Computed values

Within HSE06 hybrid DFT, Ge on Zr's site next to interstitial O in monoclinic ZrO2 (P21/c) (charge +1, spin 1/2, about C1 symmetry, nucleus: Zr with 8 O at 2.05 to 2.84 Å, 2.84 Å from the atom with the most spin) (remark: the isotropic part is numerically unsure by about 3 MHz; the isotropic part lacks core polarization) is found to have an isotropic hyperfine parameter a for zirconium-91 of 3.57 MHz.
Within rev-vdW-DF2, an ordered monolayer of the phosphonic acid C8H19O3P (R-PO(OH)2 → RPO3* + H2, R = octyl) on (111) face of bare silver (3.47 molecules/nm², 1 per cell) (remark: not checked against measurements) is found to have a ΔE_rxn per molecule (vs uncoated surface + gas, negative if favourable) of -0.46 eV, a reaction energy per unit area relative to the uncoated surface and gas-phase molecules (negative = favorable) of -1.6 eV/nm² and a work function of the bare surface of 4.76 eV.
The band of the bend of CH bonded to two C, Ir and Pt (mixed with the bend of CH bonded to two C and Pt; twist of CH2 bonded to C and Ir; the 2nd highest in wavenumber of 5 such; one mode per cell) at the reacting site after the step Pt(MeCp)Me3 → C9H15Pt* + H* (Pt(MeCp)Me3 dissociates at a C-H bond of the ring's methyl) on clean (111) surface of iridium (simulation cell of 1.0 nm²) was studied in r2SCAN+rVV10 (remark: such values missed their lab check in r2SCAN+rVV10; the product may have lower forms), where its harmonic wavenumber equals 1230 cm-1 and its harmonic frequency with H replaced by D equals 981 cm-1.
The Co_Ge defect in zinc blende GeSi (ordered structure, neutral charge state with 1 unpaired electron) was studied in r2SCAN meta-GGA (remark: rough, as its electronic state depends on the k-points), where its Co-Si bond length (4 nearest Si atoms) equals 2.24 angstrom and its k_stretch(Co–Si) for the 4 nearest Si atoms equals 7.8 eV/Å².
The Rh_Si defect in hafnon (hafnium orthosilicate) was studied in HSE06 hybrid DFT (remark: less sure for a partly filled d or f shell; an unsure finite-size correction; the host's gap may be too narrow), where its (4−/5−) charge transition level above the VBM equals 6.32 eV and its (4−/5−) charge transition level below the CBM equals 0.93 eV.
a shorted capacitor of wurtzite Al0.67Sc0.33N (0001) between Mo(110) electrodes (8 cation planes thick, ordered alloy with zigzag chains of the rarer cation, bcc Mo strained to fit the film, abrupt single-domain model, polarized from bottom to top, with one N vacancy in the layer of cation plane 4 from the bottom, one per 83 Å², neutral cell) was studied in PBEsol on r2SCAN+rVV10 geometries (remark: not checked against measurements), where its defect formation energy of the vacancy (chemical potential from N2 at 0 K, no correction applied) equals 4.29 eV.
The Li_Zn-V_Zn associate in zinc blende ZnSe (charge -1, atom: Se with 1 Se at 2.43 Å and 2 Zn at 2.49 Å, 1.9 Å from the defect) was studied in r2SCAN ΔSCF (remark: such values missed their lab check, which had only other elements; less sure, as charge may have moved towards the hole), where its Se 3d BE shift vs. pristine crystal equals 0.19 eV and its screening contribution to the Se 3d binding-energy shift with respect to the pristine crystal equals -0.23 eV.
adsorbed BCl3 on clean RuO2(110) (associative (non-dissociative) adsorption at 0.85 nm⁻²) was studied in vdW-DF2 (remark: the same calculation in r2SCAN+rVV10 missed its lab check; at best metastable, as a reacted form is lower in r2SCAN+rVV10), where its E_slab+ads − E_slab − E_ads,free equals -1.05 eV.